Computed values

formula; space group; theory; bulk elastic modulus [GPa]
afwillite (Ca₃Si₂O₆(OH)₂·2H₂O); -; r2SCAN+rVV10; 82
Pt₅ZnAs; P4/mmm, No. 123; r2SCAN+rVV10; 225
HfZr₂Mn₉; P3m1, No. 156; DFT-r2SCAN; 77
Ca₂BiScO₆; P2₁/c, No. 14; r2SCAN+rVV10; 149
CaY2O; R-3m; DFT-r2SCAN; 54
Sc8Ti9WB36; R-3m; DFT-PBEsol; 240
Y₂Ta₃Ge₄; Pnma, No. 62; DFT-r2SCAN; 143
Tl₂LaAg₂Te₄; C2/m, No. 12; r2SCAN+rVV10; 31
Zr₆Cr₇; C2/m, No. 12; DFT-r2SCAN; 82
Hf₂SnSb₃; P-4m2, No. 115; r2SCAN+rVV10; 97
ZrPdSb; Pnma, No. 62; DFT-r2SCAN; 139
BiGaTe₂; R-3m, No. 166; r2SCAN+rVV10; 39
Fe2WO6; P42/mnm; r2SCAN+U+rVV10; 219
Sc₂NbAlB₈; P6/mmm, No. 191; DFT-r2SCAN; 219
Pb₂MgUO₆; P2₁/c, No. 14; DFT-r2SCAN; 85
Al₂SiSe; I-42d, No. 122; DFT-r2SCAN; 65